Task: estimate the r²SCAN result for the (21-32) surface plane of BaPd5 (#191).
Answer: work function 3.85 eV

Q: What does r²SCAN give for the (1 0 1) surface plane of L10 CoNi?
A: The work function is 5.00 eV.

Task: estimate the r²SCAN result for the (112) surface of CoNi5Si2 (P4/mmm).
Answer: work function 4.93 eV

Q: What does r²SCAN give for the (20-21) surface plane of C2Re2W (#194)?
A: The work function is 5.07 eV.

Q: What does r²SCAN give for the (1 0 0) surface plane of HfN2Y (#227)?
A: The work function is 1.63 eV.

Task: estimate the r²SCAN result for the (10-13) surface plane of ordered Hf0.5Ti0.5B2 (#191).
Answer: work function 4.18 eV

Task: estimate the r²SCAN result for the (0001) surface plane of AlB2-type lutetium diboride (#191).
Answer: work function 3.34 eV

Task: estimate the r²SCAN result for the (10-13) surface plane of Cu3SbSn2 (#194).
Answer: work function 4.39 eV

In experiments on VSi2 (P6222), the work function is 3.2 eV (298 K).
Q: What does r²SCAN give for the (1 1 1) surface plane of vanadium disilicide (VSi2) (#70)?
A: The work function is 4.52 eV.

Task: estimate the r²SCAN result for the (1 0 3) surface plane of LiNi2P2 (#139) (no spin).
Answer: work function 4.48 eV

Q: What does r2SCAN+rVV10 give for the (0001) surface plane of Cs2ORb (#164)?
A: The work function is 2.32 eV.

Q: What does r²SCAN give for the (1 1 2) surface plane of CoFe2Rh (#51)?
A: The work function is 4.83 eV.